{"compound": "Ir4N", "space_group": "Pm-3m", "method": "optB86b-vdW", "polycrystalline Poisson's ratio ν (Hill average)": 0.405, "longitudinal sound velocity v_l (polycrystalline) [km s⁻¹]": 4.556, "transverse sound velocity v_t of the polycrystalline aggregate [km s⁻¹]": 1.821, "Debye characteristic temperature from elastic data [K]": 258.6}
{"compound": "monoclinic AlNbO₄", "system": "+2% isotropic strain within the (001) plane", "method": "GGA-PBEsol", "volume [Å^3/atom]": 12.1}
{"compound": "thortveitite-type Sc₂Si₂O₇", "system": "biaxially strained by +2.4% in the (001) plane, cell otherwise fixed", "method": "SevenNet-l3i5 (machine-learned potential)", "strain energy per atom [meV atom⁻¹]": 14.47, "⟨σ_∥⟩ (tension positive) [GPa]": 7.779}
{"compound": "antiperovskite Cr₃GaN", "method": "GGA-PBEsol", "near-Fermi-level density of states (DOS, window half-width ≈ 0.2 eV) [states/eV per atom]": 1.002, "G_Hill [GPa]": 123.4, "VRH Young's modulus [GPa]": 319.9, "elastic modulus C11 [GPa]": 514.4, "elastic modulus C12 [GPa]": 135.6, "elastic modulus C44 [GPa]": 91.97}
{"compound": "orthorhombic TaWTi₂C₄ (tantalum tungsten titanium carbide)", "space_group": "Pmm2", "method": "r2SCAN-L", "near-Fermi-level density of states (DOS, window half-width ≈ 0.2 eV) [states/eV per atom]": 0.756}
{"compound": "rhombohedral SrZnO₂ (strontium zinc oxide)", "space_group": "R3̄m", "method": "SevenNet-l3i5 (machine-learned potential)", "G_Hill [GPa]": 14.75, "VRH Young's modulus [GPa]": 40.94, "elastic modulus C11 [GPa]": 77.65, "elastic modulus C12 [GPa]": 31.34, "elastic modulus C13 [GPa]": 48.16, "elastic modulus C33 [GPa]": 191.3}
{"compound": "rhombohedral ZnZrO₃ (zinc zirconium oxide)", "space_group": "R3c", "method": "GGA-PBEsol", "remark": "without LO-TO splitting", "top zone-centre optical mode [cm-1]": 727}
{"compound": "In2H2O2SeS", "space_group": "Pm", "method": "HSE06 hybrid DFT", "calculated bandgap [eV]": 1.99}
{"compound": "orthorhombic Ca₂SnSe₂S₂", "space_group": "Pbam", "method": "DFT-LDA", "Debye characteristic temperature from elastic data [K]": 317.4}
{"compound": "trigonal W₂HfSi₂C₅", "space_group": "P3m1", "system": "in the W₂TiSi₂C₅ lattice", "method": "HSE06 hybrid DFT", "near-Fermi-level density of states (DOS, window half-width ≈ 0.2 eV) [states/eV per atom]": 0.400}
{"compound": "Ti5Si", "space_group": "R32", "method": "vdW-DF2", "volume [Å^3/atom]": 17.1}
{"compound": "trigonal Sr₂PbS₃ (strontium lead sulfide)", "space_group": "P3̄m1", "method": "GGA-PBEsol", "volume [Å^3/atom]": 26.4}
{"compound": "Zr6Sn2O", "space_group": "P-3m1", "method": "r2SCAN meta-GGA", "volume [Å^3/atom]": 20.0}
{"compound": "tetragonal SrNiSnN (strontium nickel tin nitride)", "space_group": "P4/nmm", "method": "GGA-PBEsol", "G_Hill [GPa]": 29.83, "VRH Young's modulus [GPa]": 80.72, "elastic modulus C11 [GPa]": 123.0, "elastic modulus C12 [GPa]": 65.93, "elastic modulus C13 [GPa]": 67.76, "elastic modulus C33 [GPa]": 190.6}
{"compound": "orthorhombic NiSn₃Pb intermetallic", "space_group": "C222₁", "method": "GGA-PBEsol", "near-Fermi-level density of states (DOS, window half-width ≈ 0.4 eV) [states/eV per atom]": 0.500, "highest Gamma-point phonon wavenumber of the calculated cell [cm-1]": 191.0}
{"compound": "Sc3Ga2N5", "space_group": "C2/m", "system": "on the lattice of Sc3In2N5", "method": "GW (G0W0@r2SCAN)", "calculated bandgap [eV]": 2.18}
{"compound": "monoclinic Al₄Te₃S", "space_group": "Cm", "method": "rVV10", "formation energy from the elements [eV/atom]": -0.50}
{"compound": "monoclinic Fe₆Co₃SiGe₂", "space_group": "C2/m", "method": "GGA-PBEsol", "remark": "doubtful: it relaxed to a cell whose proportions differ from the given one's by over 8%", "volume [Å^3/atom]": 11.1}
{"compound": "cubic BaSrMgMoO₆", "space_group": "F4̄3m", "method": "MS0", "formation energy from the elements [eV/atom]": -2.82}
{"compound": "rhombohedral Na₂MgC₂O₆", "space_group": "R3̄m", "method": "mBJ", "calculated smallest direct gap [eV]": 6.416}
{"compound": "monoclinic Mg₂VN₃ (magnesium vanadium nitride)", "space_group": "C2/c", "method": "optB86b-vdW", "electron band mass [mₑ]": 1.03}
{"compound": "ZrIn3", "space_group": "I4/mmm", "system": "-1.2% biaxial strain in the (001) plane", "method": "GGA-PBEsol", "calculated bandgap [eV]": 0.00}
{"compound": "monoclinic ScBiO₃ (scandium bismuth oxide)", "space_group": "Cc", "system": "+3% isotropic strain within the (100) plane", "method": "GGA-PBEsol", "largest Bi–ligand distance in the first coordination shell [Å]": 2.516, "strain perpendicular to the (100) plane [%]": -1.740}
{"compound": "tetragonal NiAu₄Ag intermetallic", "space_group": "P4/mmm", "method": "OFR2", "near-Fermi-level density of states (DOS, window half-width ≈ 0.2 eV) [states/eV per atom]": 0.466}